DFT results

At the r2SCAN+rVV10 level, the reaction HfCl4 → HfCl3* + Cl* at a full inhibitor layer of (dimethylamino)dimethyl(3,3,3-trifluoropropyl)silane (bound by SiMe2(C2H4CF3)(NMe2) → SiC6H13NF3* + CH3*; 1.3 per nm²) on bare (110) face of tungsten (1.48 nm² surface unit cell) (remark: not checked against measurements; the inhibitors move aside, over an unknown barrier) shows a TS energy relative to separated reactants of -1.84 eV, an activation barrier from the adsorbed state of 0.07 eV, an inhibitor-induced shift in transition-state energy (inhibited minus uninhibited surface, each at its best site) of 1.18 eV and a reaction energy from the separated reactants to the adsorbed products of -1.95 eV.
According to rev-vdW-DF2//r2SCAN+rVV10, the reaction C4H7O2* + H2O → nPrCOOH + OH* at a full inhibitor layer of butanoic acid (bound by nPrCOOH → C4H7O2* + ½ H2; 6.3 per nm²) on bare (0001) face of ruthenium (1.57 nm² surface unit cell) (remark: r2SCAN+rVV10 missed its lab check on layers' densities and losses; the saddle may be that of another motion) has a TS energy relative to separated reactants of 0.34 eV.